| Formula | Case | Functional | Remark | Result |
|---|---|---|---|---|
| amorphous phase of Al₃O₃N | reaction Al-N + NH3 → Al-NH2 + H-N of one molecule with one Al-N bond, at one 1.88 Å bond picked for a low transition state and for a low product, with the attacked Al bonded to 4 O and 1 N, and the leaving N to 4 Al at angles of 89°, 109° and 110° to the bond | r2SCAN+rVV10 | a learned potential made the glass; other bonds change too; the attacked bond doesn't fully break | ZPE correction to the TS energy (relative to the gas-phase molecule and the empty glass) 0.02 eV; ZPE correction to ΔE_rxn (relative to the separated gas molecule and glass) 0.14 eV |
| amorphous phase of As₂Se₃ | reaction As-Se + HCl → As-Cl + H-Se of one molecule with one As-Se bond, at one 2.4 Å bond picked as typical, with the attacked As bonded to 3 Se, and the leaving Se to 1 Se and 1 As at an angle of 97° to the bond | r2SCAN+rVV10 | a learned potential made the glass; other bonds change too; the highest of 2 saddles; includes a lasting rearrangement of the glass | ZPE correction to the TS energy (relative to the gas-phase molecule and the empty glass) 0.02 eV |